Calculated properties

| Crystal | System | Theory | Remark | Leaving-arsenic IAO charge [e] | WBI of the forming In–O bond |
|---|---|---|---|---|---|
| the first transition state in the aqueous cleavage of the In-As bond of In(OH)2(H2O)-AsH2 (a cluster model of InAs) by H2SO4 | 3 further explicit waters, etchant at 1 mol/L, its parts already together, a path on which the metal first binds the new group; at this point: In-O forms | ωB97M-V/SMD//B3LYP-D4 | the vibrations don't confirm a saddle | -0.13 | 0.19 |